| formula | space group | system | functional | energy relative to the unstrained cell [meV/atom] | mean in-plane stress, positive in tension [GPa] |
|---|---|---|---|---|---|
| InSc2YN4 | Pmm2 | (010) in-plane biaxial strain of -1% | r2SCAN meta-GGA | 3.278 | -4.036 |